We ran HSE06 ΔSCF on r²SCAN+rVV10 geometries on a surface Hf atom (bonded to 7 O; 1.6 Å below the adsorbate-free surface's top heavy atom) beside intact adsorbed CO on hydroxylated monoclinic HfO$_2$($\bar{1}$11) surface (2.3 terminal OH/nm², 2.3 bridging OH/nm²) (areal coverage of 0.76 per square nanometer) (remark: its lab check passed, but had no case like this; less sure for a transition metal in a compound) and found that its Hf 4f7/2 BE shift from the substrate signal is 0.34 eV.
We ran PBEsol ΔSCF on r²SCAN+rVV10 geometries on a Hf atom (in C8H21HfN2O2; bonded to O and 2 N, and to 2 O of the surface) of the adsorbed product of the step O-Hf(NEtMe)3* + glycol → O-Hf(NEtMe)2(OCH2CH2OH)* + HNEtMe (earlier: Hf(NEtMe)4 binds at O-H and loses NEtMe as HNEtMe) on α-cristobalite SiO2(101) with 4.9 single silanols per nm² (coverage 0.61 per nm²) (remark: not checked against measurements; the product may have lower forms; less sure for a transition metal in a compound) and found that its ΔE$_B$(Hf 4f7/2) relative to Hf with 4 N nearest neighbors in gas-phase Hf(NEtMe)4 is 1.20 eV.